Compound	Symmetry	System	Theory	Result
C5Ta3W2	C2/m	at the lattice parameters of Ta3Nb2C5	r²SCAN	mean NN distance 2.177 Å; ⟨d⟩ from the W site to its 6 NNs 2.245 Å
PbSe2Sn	Pmm2	at the lattice parameters of PbSnS2	PBE	mean NN distance 2.964 Å; ⟨d⟩ from the Se site to its 6 NNs 2.978 Å
Te2Ti	-	2D slab	PBE	mean NN distance 2.781 Å; separation of the outermost nuclei along the surface normal 3.490 Å; cell parameter a 3.751 Å; ⟨d⟩ from the Te site to its 3 NNs 2.781 Å
CsI6PtRb	F-43m	ε_biax = -2.4% in the (111) plane, all other strains zero	r²SCAN	mean NN distance 2.974 Å; shortest bond length from Pt to its first coordination sphere 2.691 Å; longest Pt bond length in the first coordination shell 2.691 Å